Computed values

At the HSE level, cubic RbBaHgBi (No. 216) shows a calculated widest gap near the Fermi level of 0.973 eV and a calculated gap between filled and empty levels of 0.973 eV.

At the HSE level, the orthorhombic Mg4Sn3 (001) surface (No. 71) (d_slab = 11.3 Å) shows a density of states within about 0.2 eV of the Fermi level of 0.362 states/eV per atom.